Simulation summary

r2SCAN gives Ti4C3 (space group C2/m) a plasma frequency of 3.18 eV, a rms Fermi velocity of 3.48 ×10⁵ m/s, a resistivity times mean free path of 17.8 ×10⁻¹⁶ Ω m², a lowest plasma frequency of 2.77 eV, a highest plasma frequency of 3.57 eV and a resistivity times mean free path along best axis of 14.2 ×10⁻¹⁶ Ω m².